Q: What does r²SCAN+rVV10 give for U3AcCs4Se8 in R-3m?
A: The average volume of cesium atoms by Bader partitioning is 38.9 Å3, the average volume of actinium atoms by Bader partitioning is 25.9 Å3, the average volume of uranium atoms by Bader partitioning is 23.5 Å3 and the average volume of selenium atoms by Bader partitioning is 39.1 Å3.

Task: estimate the r²SCAN+rVV10 result for MgY3C3 in Pmma.
Answer: optical reflectivity R at 450 nm 36 %, optical reflectivity R at 550 nm 31 %, optical reflectivity R at 633 nm 35 % and optical reflectivity R at 650 nm 37 %